Crystal; Symmetry; Case; Method; Shortest Sn–Zn bond length, q = 0 [Å]; Displacement of Sn from the lattice site in charge state 0 [Å]; Shortest Sn–Zn bond length, q = -1 [Å]; Displacement of Sn from the lattice site in charge state -1 [Å]; Shortest Sn–Zn bond length, q = -2 [Å]; Displacement of Sn from the lattice site in charge state -2 [Å]
ordered ZnSe₀.₂₅S₀.₇₅; P4̄3m, No. 215; tin-on-sulfur substitution, an ordered alloy; DD-RSH-CAM; 2.61; 0.01; 2.51; 0.03; 2.46; 0.03